First-principles data

## Hg6S2Se3Te (P3m1), biaxial ε∥ = +1%, (0001) plane
DFT (r2SCAN) results
strain energy: 1.477 meV per atom
average of the two in-plane principal stresses (tension taken as positive): 0.801 GPa